Crystal	Space group	Theory	Elastic stiffness coefficient c33 [GPa]	Elastic stiffness coefficient c44 [GPa]	Highest zone-center phonon frequency of the computed cell [cm^-1]	Formation energy referenced to the R-3m phases of Au₃O₂ and Ag₃O₂ [meV/atom]	Isotropic Poisson ratio (VRH)	vL (polycrystal) [km/s]
Ag₃Au₃O₄	R-3m	DFT-PBEsol	81.82	10.06	598.6	-1.770	0.408	2.740